{"compound": "LaScPd₆", "space_group": "P4/mmm, #123", "method": "r²SCAN", "electrons per atom (filled shells, Pd 4d)": 9.3, "band centre from the Fermi level (filled shells, Pd 4d) [eV]": -2.67}
{"compound": "NiPd", "space_group": "Cmcm, #63", "method": "r²SCAN", "resistivity times mean free path along worst axis [×10⁻¹⁶ Ω m²]": 11.2, "spin polarisation of current [%]": 46}
{"compound": "Ag₃Br₂F", "space_group": "Cmc2₁, #36", "method": "r2SCAN with spin–orbit coupling", "valence spin splitting [meV]": 18, "conduction spin splitting [meV]": 0.00}
{"compound": "Mg₂Sn₃O₈", "space_group": "P6₃mc, #186", "method": "r²SCAN", "bulk modulus [GPa]": 132}
{"compound": "Gd₆NiSi₂S₁₄", "space_group": "P3, #143", "method": "r²SCAN", "nearest neighbours (Si–S) [Å]": 2.09, "nearest neighbours (Ni–S) [Å]": 2.50, "nearest neighbours (Gd–S) [Å]": 2.73}
{"compound": "Mn₃Sb(PO₄)₆", "space_group": "R3, #146", "method": "r2SCAN+U", "electrons per atom (filled shells, P 3p)": 1.0, "band centre from the Fermi level (filled shells, P 3p) [eV]": -5.17, "electrons per atom (filled shells, O 2p)": 5.0, "band centre from the Fermi level (filled shells, O 2p) [eV]": -2.93}
{"compound": "La₂Pt₄In₃Si", "space_group": "P4̄m2, #115", "method": "r²SCAN", "colour CIELAB (L*)": 76, "colour CIELAB (a*)": 0.00, "colour CIELAB (b*)": 7, "colour CIELAB (C*)": 7}
{"compound": "SrScGa", "space_group": "P4/nmm, #129", "method": "r²SCAN", "mean Bader basin volume (Sr) [Å³]": 31.0, "mean Bader basin volume (Sc) [Å³]": 14.4, "mean Bader basin volume (Ga) [Å³]": 38.6}
{"compound": "SrPd₂Sb", "space_group": "Pnma, #62", "method": "r²SCAN", "permittivity at 633 nm (ε1)": 6.7, "permittivity at 633 nm (ε2)": 17}
{"compound": "AuSbSe", "space_group": "Pm, #6", "method": "r²SCAN", "permittivity at 633 nm (ε1)": -2.2, "permittivity at 633 nm (ε2)": 20}
{"compound": "SrAgPoF", "space_group": "P4/nmm, #129", "method": "r2SCAN shifted to the HSE06 gap with spin–orbit coupling", "refractive index at long wavelengths": 2.79, "electronic permittivity": 7.76, "refractive index at 589 nm": 2.99, "birefringence at long wavelengths": 0.151, "birefringence at 589 nm": 0.058, "onset of direct absorption at 1 per μm [eV]": 0.79}
{"compound": "Ca₃Y₃AgTe₈", "space_group": "R3̄m, #166", "method": "r2SCAN+rVV10 shifted to the HSE06 gap", "refractive index at 589 nm (across c)": 3.23, "refractive index at 589 nm (along c)": 3.08}
{"compound": "Na₄V₂O₇", "space_group": "C2/m, #12", "method": "r²SCAN", "distance to the next valence band [eV]": 0.04}
{"compound": "Sr₂CaIrO₆", "space_group": "I4/m, #87", "method": "r²SCAN", "electron density of states mass [m_e]": 1.7, "effective density of conduction states at 300 K [per cm³]": 5.5e+19, "distance to the next conduction band of its spin [eV]": 0.37, "hole mass [m_e]": 4.8, "hole density of states mass [m_e]": 7.5, "effective density of valence states at 300 K [per cm³]": 5.1e+20}
{"compound": "Na2NiCoF6", "space_group": "P21/c", "method": "HSE", "theoretical least direct gap [eV]": 5.15}
{"compound": "Cu₄HfTe₄", "space_group": "I4̄2m, #121", "method": "r2SCAN+rVV10", "bulk over shear modulus": 2.03, "longitudinal sound speed [km/s]": 3.71, "transverse sound speed [km/s]": 2.02, "mean sound speed [km/s]": 2.26, "Debye temperature [K]": 232, "minimum lattice thermal conductivity [W/(m K)]": 0.52}